Simulation summary

| Compound | Method | Remark | Thermodynamic energy threshold E_thr at 0 K [eV] |
|---|---|---|---|
| e + Co(PF3)3 → PF3 + Co(PF3)2+ + 2e (dissociative ionization, gas phase) | ωB97M-V//ωB97X-D3(BJ) | not checked against measurements | 7.91 |
| dissociative electron ionisation of an isolated HCS molecule giving neutral CH, S⁺ and 2 outgoing electrons | B2GP-PLYP-D3(BJ)//ωB97X-D3(BJ) | not checked against measurements | 16.24 |